Computed values

Compound	System	Theory	Remark	Vertical emission energy if radiative (hole capture at charge 0) [eV]	Vertical photoionization energy (hole release from charge +1) [eV]
baddeleyite-type hafnium oxide	Ru interstitial defect, net spin 1 μB at charge +1 and 0 μB at charge 0	hybrid DFT (HSE06)	the host also self-traps holes; such energies were too low in their lab check	2.98	4.81